DFT results

When Nb2 O6 Ti1 (C2, monoclinic) is calculated with r2SCAN+U, the shear modulus is 83.7 GPa, the Young's modulus (Y) is 221 GPa, the Poisson's ratio σ is 0.32, the crystallographic density Dx is 5.39 g/cm3, the bulk modulus −V(∂P/∂V) is 204 GPa and the universal elastic anisotropy index is 0.35.
We ran DFT (r2SCAN) on Ag3 Al1 Zn2 (P4/mmm, tetragonal) and found that its bare conduction-electron plasma energy Ep is 8.36 eV, its lowest bare plasma energy over all polarisations is 7.99 eV, its energy of the lowest-lying plasmon is 11.41 eV, its negative of the ratio of the real to the imaginary part of the permittivity at 633 nm is 0.35, its solar absorptivity of the opaque material is 25 % and its luminous transmittance T_lum for a 10 nm thin film is 20 %.